DFT results

According to PBEsol at r2SCAN's lattice, Mg on Ga's site next to N on P's site in zinc-blende GaP (F-43m) (charge -1, C3v symmetry) has a N–Ga separation averaged over 3 neighbours of the defect's nitrogen atom (64-site supercell, single-k-point sampling) of 2.008 angstrom and a bond length r(Mg–N) at the defect centre (64-site cell, one-point Brillouin-zone sampling) of 2.112 angstrom.

According to DFT-r2SCAN, a magnesium–nitrogen defect pair (Mg_Ga–N_As) in zinc-blende gallium arsenide (F-43m) (-1 charge state, C_3v configuration) has a N–Ga separation averaged over 3 neighbours of the defect's nitrogen atom (64-site supercell, single-k-point sampling) of 2.029 angstrom, a bond length r(Mg–N) at the defect centre (64-site cell, one-point Brillouin-zone sampling) of 2.122 angstrom and a net μ_spin of 0 μB.